Computed values

Compound, Space group, Case, Functional, Remark, Work function φ [eV]
Hf2VN3, P-3m1, "(10-10) surface, 8.1 Å thick film", optB88-vdW, doubtful, 4.0
La2Rh2Bi, P4/mbm, "(100) surface, 11.5 Å thick film", DFT-PBEsol, -, 2.8
TiTaWRu, P4mm, "(110) surface, 8.9 Å thick film", mTASK, -, 4.1
Sc3Te4, C2/m, "(110) surface, 11.6 Å thick film", DFT (r2SCAN), -, 4.2
Au5Cu, P4/mmm, "(110) surface, 6.1 Å thick film", DFT (r2SCAN), -, 5.1
BaSi2, P6/mmm, "(10-11) surface, 11.6 Å thick film", DFT (LDA), -, 3.2
Ag3Cu2, R-3m, "(11-20) surface, 11.1 Å thick film", hybrid DFT (HSE06), -, 4.1
Ta2WMo6, -, "(100)-oriented slab, film thickness ~12 Å, plane indexed on the ordered lattice, Nb replacing the outermost Mo atoms", rev-vdW-DF2, -, 3.7
Fe2Pd8Ag, -, "(100)-oriented slab, film thickness ~13 Å, plane indexed on the ordered lattice, Ni replacing the outermost Fe atoms", DFT (r2SCAN), -, 4.7
Zr2AuC, Cmcm, "(001) surface, 7.0 Å thick film", hybrid DFT (HSE06), -, 3.8
Ag4SnSe5, I4/m, "(001) surface, 8.2 Å thick film", DFT (LDA), -, 5.2
CoPd4Al5, P4/mmm, "(110) surface, 8.5 Å thick film", DFT (r2SCAN), doubtful, 4.8
Ba2Zn, I4/mmm, "(110) surface, 14.3 Å film", r²SCAN+SOC, -, 2.5
AgS2, Pa-3, "(001) surface, 6.1 Å film", DFT (LDA), -, 5.5
Ca2MgAu, P4/mmm, "(110) surface, 5.1 Å film", r²SCAN+SOC, -, 2.7
Fe3Ge, Pm-3m, "(311) surface, 4.3 Å film", DFT (r2SCAN), "doubtful: the cells may differ in a second way, such as a distortion that only some of them made, so their differences needn't come from the stated change", 4.5
Co2Pd3Ni4, C2/m, "(001) surface, 11.0 Å film", DFT (r2SCAN), -, 4.8
Pt3Cu, P4/mmm, "(110) surface, 5.8 Å thick film", hybrid DFT (HSE06), -, 5.3
La3RhIn3Sn2, P-62m, "(10-10) surface, 6.6 Å thick film", DFT-PBEsol, -, 3.5
ZrPd2In, -, "(110)-oriented slab, roughly 9 Å in thickness, outermost In sites occupied by Mg", hybrid DFT (HSE06), -, 3.8
ScZr7, Immm, "(100) surface, 7.8 Å thick film", N12, -, 3.0
Ti4Fe2As3, Amm2, "(010) surface, 5.5 Å thick film", r²SCAN+rVV10, doubtful, 3.9
Ta5Nb4Pd, P4/mmm, "(101) surface, 12.8 Å thick film", DFT (r2SCAN), -, 3.5
Ni3Au2CuSn6, P-31m, "(11-20) surface, 10.6 Å thick film", hybrid DFT (HSE06), -, 4.4